Calculated properties

Ca2SbH in P-6m2, under 6 GPa by LAK -> volume 30 Å³ per atom